When Ir₄ScTi₂V₂Y (space group C222) (-1.5% equibiaxial strain in (001)) is calculated with MACE-MPA-0 (machine-learned potential) (remark: doubtful: it relaxed to a cell whose proportions differ from the given one's by over 8%), the energy relative to the unstrained cell is 5.093 meV/atom and the mean in-plane stress, positive in tension is -2.969 GPa.